{"formula": "amorphous InGaZnO4", "case": "H that isn't a hydroxyl's at an O vacancy holding one H (charge 0; with one electron trapped on metals)", "xc": "HSE06 on r2SCAN geometries", "remark": "not checked against measurements; a learned potential made the glass; such forms are almost never the stable ones; most sites may ionize in a larger cell; some sites aren't minima in HSE06; some sites ionize in HSE06; some sites have a separate and much higher structure than the next lower charge's", "isotropic ¹H hyperfine coupling, mean over the 3 sites where it's bonded to 2 In [MHz]": 70, "A_iso, ¹H (mean, 3 sites bonded to 1 In and 1 Ga) [MHz]": 68, "A_iso, ¹H (mean, 6 sites bonded to 1 In and 1 Zn) [MHz]": 54, "isotropic ¹H hyperfine coupling, mean over the 6 sites where it's bonded to 2 Zn [MHz]": 58}
{"formula": "monoclinic hafnium oxide", "case": "Si–W defect pair (Si_{Hf}–W_{Hf}), charge -2, spin 1, about C1 symmetry, nucleus: Hf with 7 O at 2.07 to 2.22 Å, 3.16 Å from the atom with the most spin", "xc": "hybrid DFT (HSE06)", "remark": "hardly checked against measurements for such a metal; may be spin-contaminated; the isotropic part lacks core polarization", "smallest-magnitude principal value of the ¹⁷⁷Hf hyperfine tensor [MHz]": 10.7, "¹⁷⁷Hf principal hyperfine coupling constant (middle by magnitude) [MHz]": 10.9, "hafnium-177 hyperfine interaction tensor eigenvalue farthest from zero [MHz]": 11.3}
{"formula": "zinc-blende gallium arsenide", "sg": "F-43m, #216", "case": "As–Si defect pair (As_{Ga}–Si_{Ga}), charge +1, Cs symmetry, local vibrational mode: the highest of 3, mainly a stretch of As-Si", "xc": "HSE06 at r2SCAN's lattice", "remark": "the cell may be too small", "harmonic frequency calculated in the 64-atom host supercell with one k-point [cm⁻¹]": 407}
{"formula": "reaction MoOCl₄* → MoCl₄* + O* on Si-terminated tetragonal MoSi₂(112) precovered with 6.5 CH₃ per nm²", "case": "1.24 nm² cell", "xc": "harmonic transition-state theory on r2SCAN+rVV10//rev-vdW-DF2", "remark": "the same calculation in rev-vdW-DF2 missed its lab check on clean surfaces' barriers; the surface itself rearranges; the layer rearranges into a higher form than its reference, and a lower one may exist; an adsorbed state may be short-lived; the layer has a lower arrangement that the search missed; the saddle has no imaginary mode on a rigid slab; may include a further rebuilding of the surface; may be too fast, as any rise to the separated fragments isn't counted", "log10 k_fwd (s⁻¹) at 200 °C": -2.3, "log10 k_fwd (s⁻¹) at 300 °C": 0.5, "log10 k_fwd (s⁻¹) at 400 °C": 2.4}
{"formula": "α-alumina", "case": "N–Y defect pair (N_{O}–Y_{Al}), in its lowest form at each charge", "xc": "hybrid DFT (HSE06)", "remark": "not checked against measurements", "ΔEf (q = +1, EF = E_VBM) at a hydrostatic volume change ΔV/V0 = -1.5% [meV]": 377, "ΔEf (q = +1, EF = E_VBM) at a hydrostatic volume change ΔV/V0 = +1.5% [meV]": -374, "formation energy at -2% (001) biaxial strain relative to the unstrained crystal, charge state +1, Fermi level at the valence band maximum [meV]": 863, "formation energy at +2% (001) biaxial strain relative to the unstrained crystal, charge state +1, Fermi level at the valence band maximum [meV]": -650, "change in defect formation energy at -1% strain under uniaxial stress along [100] for charge state +1, most favorable orientation, Fermi level at the VBM [meV]": 110, "change in defect formation energy at +1% strain under uniaxial stress along [100] for charge state +1, most favorable orientation, Fermi level at the VBM [meV]": -182}
{"formula": "the reaction Ni(acac)2(g) + 2 SiH4(g) → NiSi2(s) + 2 CH2CCHCCH(g) + 3 H2(g) + 4 H2O(g)", "case": "acac: acetylacetonate", "xc": "ωB97M-V with measured sublimation enthalpies and rev-vdW-DF2's formation energy of the solid", "remark": "this method missed its lab check", "ΔrH(298 K) [eV]": 5.37}
{"formula": "the aqueous cleavage of the Si-H bond of SiH(NH2)2-H (a cluster model of hydrogen-rich nitride or polysilazane) by HF2⁻", "case": "3 further explicit waters, etchant at 1 mol/L, associative path", "xc": "ωB97M-V/C-PCM//B3LYP-D4", "remark": "this method missed its lab check", "Gibbs free energy of intermediate 3 (bond cleaved, new group on the central atom) relative to the separated reactants at 25 °C [kJ/mol]": 17.2, "relative Gibbs energy of TS4 (hydrogen transfer, 25 °C, separated reactants taken as zero) [kJ/mol]": 26.8, "Gibbs free energy of the product complex relative to the separated reactants at 25 °C [kJ/mol]": -95.6}
{"formula": "Si0.5Ge0.5(100), with OH on each dimer's Si and H on its Ge, on alternate sides of the row", "case": "N atom (in C8H26N4Sn; bonded to H, 2 C and Sn; donating an H bond to O; N-C 1.47 Å, N-Sn 2.44 Å) of reacted Sn(NMe2)4 (turned into C8H26N4Sn (with H2 from the slab, on Ge)), coverage 0.82 per nm²", "xc": "HSE06 ΔSCF on r2SCAN+rVV10 geometries", "remark": "not checked against measurements; one random arrangement of the alloy; other products may be lower", "XPS chemical shift of N 1s relative to nitrogen bonded to 2 C and Sn in gaseous tetrakis(dimethylamino)tin [eV]": 0.93}
{"formula": "the aqueous cleavage of the Si-Ge bond of Si(GeH3)(OH)2-GeH3 (a cluster model of SiGe) by OH⁻", "case": "1 further explicit water, etchant at 1 mol/L, associative path", "xc": "ωB97M-V/SMD//B3LYP-D4", "remark": "this method missed its lab check; with so few waters the separated reactants lie too high, so the etchant seems too reactive", "Gibbs free energy of the product complex relative to the separated reactants at 25 °C [kJ/mol]": -122.3}
{"formula": "wurtzite gallium nitride", "sg": "P6₃mc, #186", "case": "Li–S defect pair (Li_{Ga}–S_{N}), charge -1", "xc": "DFT (r2SCAN)", "remark": "such values missed their lab check", "N 1s core-electron binding energy shift ΔCEBE referenced to defect-free bulk (initial-state model, mean of 3 atoms at a distance of 2.4 Å from the defect centre) [eV]": -1.49}
{"formula": "H-terminated Ge(110) surface, one H atop each top Ge atom, after Cl substitution of 2.2 H nm⁻²", "case": "removal of one surface atom as GeCl2(g), 1.36 nm² cell", "xc": "RPBE//r2SCAN+rVV10", "remark": "not checked against measurements; an upper bound", "removal energy at the easiest site found, with any ligands taken from the surface [eV]": 2.22}
{"formula": "HZO", "sg": "Pc, #7", "case": "vacancy–H defect pair (V_{O}–Hᵢ), on the O site with 1 Hf + 2 Zr neighbours at a mean 2.11 Å, net spin 0 μB at charge +1 and 1 μB at charge 0", "xc": "HISS + one-dimensional multiphonon theory with HSE06 coupling", "remark": "one charge is never the lowest (negative U); near or past the s-wave limit, so it only shows fast capture; such values missed their lab check badly, and real capture can be far faster", "electron trapping cross-section at 300 K, direct multiphonon mechanism, trap charge +1 before capture [cm²]": 2.1e-13}